DFT results

Task: estimate the mBEEF result for the (010) surface of LiMgCl2Br [P21/m] (11.3 Å film).
Answer: calculated smallest direct gap 5.635 eV

Task: estimate the TPSS result for monoclinic Pt$_4$Ag$_2$Se$_5$S [Cm, no. 8] (remark: doubtful: it includes the strain energy of another functional's geometry).
Answer: energy of mixing from Pt2AgSe3 and Pt2AgS3 in the P-3m1 structure 2.649 meV/atom

Q: What does DFT (r2SCAN) give for neutral V$_{Ru}$ (site 1 of 2) in tetragonal Ti$_5$Ru$_4$Pd [P4/mmm, no. 123] (40-atom supercell, elemental reference states)?
A: The formation energy is 2.90 eV.

Task: estimate the DFT (PBEsol) result for the (110) face of tetragonal IrCoPtAl [P4mm, no. 99] (t$_{film}$ = 3.9 Å).
Answer: surface energy 2.31 J/m²

Q: What does DFT (r2SCAN) give for Cd$_{Al}$ in tetragonal Cu$_2$ZnAlSe$_4$ [I$\bar{4}$2m, no. 121] (substituted fraction x = 1/4)?
A: The density of states within about 0.4 eV of the Fermi level is 0.522 states/eV per atom.

Task: estimate the rVV10 result for an ultrathin sheet of orthorhombic ZnTeMoO$_6$ [P2$_1$2$_1$2, no. 18] (1-layer-thick film).
Answer: ionization potential 8.10 eV

Task: estimate the HISS+SOC result for the (100) face of tetragonal Zr$_2$MoGe$_2$ [P4/mbm, no. 127] (t$_{film}$ = 13.6 Å).
Answer: work function 3.96 eV

Task: estimate the DFT (LDA) result for orthorhombic Ti$_2$W$_2$Co$_2$NiPt [Cmmm, no. 65].
Answer: density of states within about 0.4 eV of the Fermi level 0.972 states/eV per atom

Q: What does DFT (r2SCAN) give for the (010) face of monoclinic Mg$_3$S$_2$Se [Cc, no. 9] (t$_{film}$ = 6.1 Å)?
A: The electron affinity is 2.80 eV.

Task: estimate the hybrid DFT (HSE06) result for Hf$_{In}$ in cubic PtIn$_2$ [Fm$\bar{3}$m, no. 225] (substituted fraction x = 1/16) (remark: doubtful).
Answer: substitution energy -0.48 eV

Q: What does hybrid DFT (HSE06) give for the (11$\bar{2}$0) face of trigonal CdZn$_2$S$_2$Te [P3m1, no. 156] (t$_{film}$ = 6.1 Å)?
A: The calculated smallest direct gap is 2.610 eV.

Task: estimate the hybrid DFT (HSE06) result for the (110) face of orthorhombic Sn$_2$OFBr [Cmme, no. 67] (t$_{film}$ = 5.1 Å).
Answer: electron affinity 2.34 eV

Task: estimate the DFT (r2SCAN) result for TaFePt2 [I4/mmm].
Answer: net magnetic moment 0.65 μB per atom

Task: estimate the DFT (LDA) result for an ultrathin sheet of rhombohedral HfZrTaSe$_6$ [R3, no. 146] (1-layer-thick film).
Answer: work function 5.25 eV

Task: estimate the DFT (LDA) result for a neutral N vacancy (site 2 of 3) in In6N5As [Cm] (36-atom cell, from the pure elements) (remark: doubtful: it includes the strain energy of another functional's geometry).
Answer: formation energy 1.79 eV

Task: estimate the DFT (r2SCAN) result for Au substituting for Sn in chalcopyrite ZnSnAs2 [I-42d] (10% Au) (remark: doubtful: the moment doesn't fit the electron count, so bands are partly filled on this k-mesh).
Answer: net spin moment of the cell 0.750 μB and largest spin moment on one atom 0.098 μB

Q: What does hybrid DFT (HSE06) give for the (010) face of orthorhombic Ba$_3$MgGe$_2$ [Ibam, no. 72] (t$_{film}$ = 15.3 Å)?
A: The calculated band gap is 0.48 eV.

Q: What does BEEF-vdW give for C substituting for As (site 1 of 2) in Nb4AsP3 [Cm] (1 in 4) (remark: doubtful: it includes the strain energy of another functional's geometry)?
A: The substitution energy is 1.84 eV.

Task: estimate the HSE06+D3 result for a sheet of SnSSe [C2/c] (1 layer).
Answer: ionization potential 6.87 eV

Q: What does HSE06+D3 give for monoclinic Hf$_2$ZrS$_4$Se$_2$ [C2, no. 5] (remark: doubtful)?
A: The mean electron effective mass is 0.57 electron masses.

Q: What does DFT (r2SCAN) give for rhombohedral Mn$_2$Se$_3$ [R$\bar{3}$, no. 148]?
A: The calculated band gap is 0.00 eV.

Task: estimate the PET-MAD-S 1.6 (machine-learned potential) result for neutral Zn$_{Sc}$ (8-fold site) in rhombohedral Sc$_4$Zn$_3$Al [R$\bar{3}$m, no. 166] (32-atom supercell, elemental reference states).
Answer: formation energy 0.92 eV

Q: What does DFT (PBEsol) give for cubic Sc$_3$TiN$_4$ [Pm$\bar{3}$m, no. 221]?
A: The formation energy is -2.05 eV per atom.

Task: estimate the DFT (r2SCAN) result for Sn$_{Al}$ (site 1 of 2) in tetragonal AgAl$_4$ [I4/m, no. 87] (substituted fraction x = 1/32).
Answer: density of states within about 0.4 eV of the Fermi level 0.354 states/eV per atom

Task: estimate the LAK result for Hf3Ti2Ge3 [P63/mcm].
Answer: density of states within about 0.4 eV of the Fermi level 0.500 states/eV per atom

Task: estimate the DFT (r2SCAN) result for S$_{Cl}$ in monoclinic AgBi$_2$Se$_3$Cl [P2$_1$/m, no. 11] (substituted fraction x = 1/4).
Answer: substitution energy 2.04 eV

Q: What does DFT (r2SCAN) give for La8Sn5P [I-4]?
A: The density of states within about 0.4 eV of the Fermi level is 0.659 states/eV per atom.

Task: estimate the DFT (r2SCAN) result for Al$_{Si}$ (site 1 of 2) in monoclinic Mo$_4$Co$_4$GeSi$_3$ [C2, no. 5] (substituted fraction x = 1/9).
Answer: lattice constant a 4.828 Å, lattice constant b 8.226 Å, lattice constant c 7.442 Å, mean distance from the doped site to its 12 nearest neighbours 2.555 Å and change in volume per atom 0.474 %

Q: What does vdW-DF3-opt2 give for neutral Sc$_{Sn}$ in tetragonal YScSn [P4/nmm, no. 129] (supercell of 24 atoms)?
A: The density of states within about 0.4 eV of the Fermi level is 1.148 states/eV per atom.

Task: estimate the DFT (PBEsol) result for Pd substituting for Pt in Pt3Al [Pm-3m] (1 in 24).
Answer: density of states within about 0.4 eV of the Fermi level 0.602 states/eV per atom

Task: estimate the DFT (r2SCAN) result for Hf2Zr3Ti5Zn10 [I4mm].
Answer: formation energy -0.25 eV per atom

Q: What does DFT (r2SCAN) give for Ag26Ge [Fm-3m]?
A: The density of states within about 0.4 eV of the Fermi level is 0.263 states/eV per atom.